a-InGaZnO₄ (low density, 4.75 g/cc), O atom (bonded to 1 In, 1 Ga and 1 Zn; 2.79 Å from the defect) at an O vacancy (charge +2; the missing O was bonded to 1 In, 1 Ga and 1 Zn; nearest metals In at 2.3 Å, Zn at 2.4 Å, Ga at 2.7 Å, Zn at 2.9 Å and Zn at 3.5 Å) | LAK on r2SCAN geometries (remark: such values missed their lab check; a learned potential made the glass; includes a lasting rearrangement of the glass) | quadrupole coupling C_Q of ¹⁷O 4.01 MHz
OH-terminated amorphous Al₂O₃ (7.2 OH nm⁻²), reaction O-H* + Mo(NtBu)2(NMe2)2 → O-Mo(NtBu)2(NMe2)* + HNMe2 (Mo(NtBu)2(NMe2)2 = bis(tert-butylimido)bis(dimethylamido)molybdenum) at a full inhibitor layer of bis(dimethylamino)dimethylsilane (bound by SiMe2(NMe2)2 + H* → SiC4H12N* + C2H7N; 1.8 per nm²), 1.11 nm² cell | rev-vdW-DF2//r2SCAN+rVV10 (remark: not checked against measurements; an unconfirmed saddle; crowded by its periodic images; one patch of a glass that a learned potential made; the slab has a lower form) | activation barrier (from the adsorbed state) 1.37 eV
nitrided SiO₂/4H-SiC (polar faces), Si atom (bonded to 2 O at 1.65 to 1.67 Å, 1 N at 1.77 Å and 1 Si at 2.32 Å; 1.5 Å from the defect's centre; 2.4 Å into the amorphous SiO2 from the interface at the Si face (0001) of 4H-SiC) at an O vacancy (charge 0; 3.0 Å into the amorphous SiO2 from the interface at the Si face (0001) of 4H-SiC) in a stack | HSE06 ΔSCF (remark: atoms' shifts narrowly missed their lab check; one small model of the interface; the frozen core made Si's shifts 12% too large in test molecules) | core-level Si 2p binding-energy shift (relative to the same atom without the defect) -0.97 eV
OH-terminated amorphous HfO₂ (6.7 OH nm⁻²), reaction O-H* + HfCp2Me2 → O-Hf(C5H5)2Me* + CH4 (HfCp2Me2 = bis(cyclopentadienyl)dimethylhafnium) at a full inhibitor layer of butanethiol (bound by BuSH + OH* → C4H9S* + H2O; 3.3 per nm²), 1.19 nm² cell, gas at 10 Pa | transition-state theory on rev-vdW-DF2//r2SCAN+rVV10 (remark: not checked against measurements; a spectator ligand has slipped on or left its metal; a surface atom is drawn up, over an unknown barrier; an unconfirmed saddle; one patch of a glass that a learned potential made; the separated products may be too high; with estimated vibrations) | log10 of the net rate per site in s⁻¹, ignoring competing reactions (150 °C) -22.5 | log10 of the net rate per site in s⁻¹, ignoring competing reactions (250 °C) -18.7 | log10 of the net rate per site in s⁻¹, ignoring competing reactions (350 °C) -16.1
CH3N(C)CHCNC adsorbed on Co(0001) | rev-vdW-DF2 (remark: this method missed its lab check) | formation energy (against CH4(g), NH3(g) and H2(g)) 7.03 eV
layered hexagonal GaN (layers constrained to be planar) with 50% of all cations replaced by Sc, exclusively in alternate basal planes, stress-free, Ga24Sc24N48 cell | HSE06 on r2SCAN+rVV10 geometries (remark: not checked against measurements) | highest filled level relative to the wurtzite phase's (aligned at the anions) 1.18 eV | lowest empty level relative to the wurtzite phase's (aligned at the anions) -0.68 eV
single adatom of Co on the Ru(0001) substrate capped with one pseudomorphic Pt layer | transition-state theory on PBEsol with r2SCAN+rVV10's prefactor (remark: not checked against measurements; the added element's arrangement is assumed) | rate per path of hopping in the easiest direction (25 °C) 3.6e+10 s⁻¹ | rate per path of hopping in the easiest direction (100 °C) 8.3e+10 s⁻¹
amorphous In-Ga-Zn oxide (In:Ga:Zn = 1:4:1), O atom (bonded to 2 Ga and 2 Zn; 2.56 Å from the defect) at an O vacancy holding one H (charge +1; as H on metal; the missing O was bonded to 3 Ga; nearest metals Ga at 1.8 Å, Ga at 2.0 Å, Ga at 2.2 Å, Ga at 3.1 Å and Zn at 3.1 Å) | HSE06 on r2SCAN geometries (remark: such values missed their lab check; a learned potential made the glass) | quadrupole coupling C_Q of ¹⁷O -2.45 MHz
Zn/Ta co-substituted wurtzite AlN with cation-site fractions of 8.33% Zn and 4.17% Ta, stress-free, one quasi-random Al42Zn4Ta2N48 cell | DFT-r2SCAN | longitudinal sound speed along c at open circuit 9.74 km/s
H interstitial in amorphous In-Ga-Zn-O (In:Ga:Zn = 4:1:1), 174-atom sample no. 2, Fermi level at the conduction band minimum, against ½H2 | DFT-r2SCAN (remark: a learned potential made the glass; the activation energy is too high, to judge by measurements) | lowest formation energy plus long-range migration barrier (charge +1) -0.14 eV
SiCl4 adsorbed on α-quartz SiO2(10-10) with 7.6 vicinal silanols per nm², coverage 0.76 per nm², intact | ωB97M-V//r2SCAN+rVV10 (remark: the same calculation in r2SCAN+rVV10 missed its lab check) | adsorption energy (negative if bound) -0.40 eV
Cl at the Σ7 (321)[-111] symmetric tilt grain boundary in bcc Mo, one solute atom per 0.93 nm² | DFT-PBEsol (remark: only its sign in r2SCAN was checked against measurements) | Rice-Wang change in the work of separation per solute atom (negative if embrittling) (solute left where the cleavage finds it) -3.59 eV